First-principles data

* antiferrodistortive strontium titanium oxide, Al substituting for Ti (Al_Ti), charge 0, spin 1/2, about C1 symmetry, nucleus: Sr with 12 O at 2.65 to 2.86 Å, 2.79 Å from the atom with the most spin, mean of 2 alike: DD-PBE0 on HSE06 geometries (remark: this charge is never the stable one; some of the distortion may be the host's own; the isotropic part lacks core polarization) isotropic hyperfine interaction constant A_iso for ⁸⁷Sr 3.18 MHz, axial hyperfine constant b(⁸⁷Sr) (with A∥ = a + 2b) -0.23 MHz